{"compound": "RaBaSrSe3", "space_group": "C2/m, monoclinic", "method": "r²SCAN+SOC", "remark": "doubtful: it includes the strain energy of another functional's geometry", "energy of mixing ΔE_mix (reference states: RaSr2Se3 and RaBa2Se3, both in space group P-3m1) [meV/atom]": 11.10}